First-principles data

At the rev-vdW-DF2 level, CHCCHO adsorbed on Rh(100) shows a shortest C-Rh distance (adsorbate C, surface Rh) of 1.98 angstrom, a shortest O-Rh distance (adsorbate O, surface Rh) of 2.13 angstrom, a d_C–H of the adsorbed species of 1.10 angstrom, an intra-adsorbate C–C bond length of 1.43 angstrom and a d_C–O of the adsorbed species of 1.36 angstrom.